[r2SCAN on r2SCAN+rVV10 geometries] O(2×1)/W(110) with threefold-hollow adsorption at θ_O = 0.5, surface W atom (bonded to 10 W, and to Cl and Hf of the adsorbate; 1.1 Å below the adsorbate-free surface's top heavy atom) beside the adsorbed product of the step HfCl4 → HfCl3* + Cl*, coverage 0.88 per nm² (remark: the product may have lower forms): W Bader charge (ground state) = 0.17 e, Bader charge on core-ionised W, counting the hole's positive charge = -0.39 e